Computed values

a photodiode's simulation (drift-diffusion, with HSE06's gap and AMSET on r2SCAN's bands) gives alpha-Bi4(P2Se6)3 a photodiode bandwidth of 0.15 GHz, a bandwidth-efficiency product of 0.15 GHz, a saturation current density of 20.8 A/cm² and a quantum efficiency at 355 nm of 100 %. a photodiode's simulation (drift-diffusion, with HSE06's gap and AMSET on r2SCAN+U's bands) predicts that Li3CuO3 (P42/mnm) (remark: for evenly absorbed light, since the calculation absorbs none) has a photodiode bandwidth of 0.10 GHz and a saturation current density of 26.8 A/cm². a photodiode's simulation (drift-diffusion, with HSE06's gap and AMSET on r2SCAN's bands) gives Sr2CeO4 (Pbam) a photodiode bandwidth of 0.57 GHz, a bandwidth-efficiency product of 0.56 GHz, a saturation current density of 167.0 A/cm² and a quantum efficiency at 266 nm of 100 %. a photodiode's simulation (drift-diffusion, with HSE06's gap and AMSET on r2SCAN's bands) predicts that alpha-Na2PtO3 has a photodiode bandwidth of 0.41 GHz, a bandwidth-efficiency product of 0.41 GHz, a saturation current density of 21.0 A/cm² and a quantum efficiency at 193 nm of 100 %.